{"formula": "amorphous InGaZnO4 (a-InGaZnO4)", "case": "O atom (bonded to 1 In and 3 Ga; to 1 In and 2 Ga without the defect; 3.19 Å from the defect) at interstitial H (charge +1; as a hydroxyl; nearest metals Zn at 2.2 Å, Zn at 2.4 Å, In at 2.5 Å, Ga at 2.7 Å and Ga at 2.8 Å)", "xc": "LAK on r²SCAN geometries", "remark": "such values missed their lab check; a learned potential made the glass; the sign means little, as η is near 1", "quadrupole coupling C_Q of ¹⁷O [MHz]": 2.67}